Calculated properties

r2SCAN gives Fe5B2 in No. 15 (remark: doubtful; without LO-TO splitting) a top zone-centre optical mode of 642 cm-1. PBEsol gives CuLaO2 in No. 194 a stiffness matrix element C13 of 80.81 GPa, a stiffness matrix element C33 of 207.5 GPa, a stiffness matrix element C44 of 9.98 GPa and a ν_VRH of 0.390.